Task: estimate the r2SCAN result for Nb₃MgO₈ in Cm.
Answer: b-axis hole effective mass 0.76 m₀ and a-axis hole effective mass 0.77 m₀

Q: What does HSE06 give for C6H12PON3 in R3m?
A: The computed smallest direct gap is 5.59 eV and the computed band gap including spin-orbit coupling is 5.44 eV.

Task: estimate the r2SCAN+rVV10 result for PuThBr₆ in R3̄.
Answer: magnetic moment at the Th site 0.10 μ_B and magnetic moment at the Pu site 5.46 μ_B

Q: What does r2SCAN give for Zr₆C₂ON₃ in C2/m?
A: The V/N is 12 Å3/atom.